formula & space group & system & theory & DOS within ~0.4 eV of E$_{F}$ [states/eV per atom] \\
\hline
BaGaP2O8 & P-3 & C substituting for P, 1 in 6 & r2SCAN+SOC & 0.650 \\